Simulation summary

| Crystal | Symmetry | Method | Lowest zone-centre optic mode frequency (negative when imaginary) [cm⁻¹] |
|---|---|---|---|
| Ga3CuAgNi3 | Pmm2 | SevenNet-0 (machine-learned potential) | 41.62 |